Q: What does r2SCAN meta-GGA give for triclinic Nb3CrSe6 (P1)?
A: The elastic stiffness C24 is -8.7 GPa, the elastic stiffness C25 is -6.9 GPa, the elastic stiffness C26 is 0.4 GPa, the elastic stiffness C34 is -7.7 GPa, the elastic stiffness C35 is -3.1 GPa and the elastic stiffness C36 is -0.1 GPa.

Q: What does r2SCAN+U give for TiGeVO6 (P42nm)?
A: The elastic stiffness C11 is 303 GPa, the elastic stiffness C12 is 177 GPa, the elastic stiffness C13 is 170 GPa, the elastic stiffness C33 is 483 GPa, the elastic stiffness C44 is 135 GPa and the elastic stiffness C66 is 246 GPa.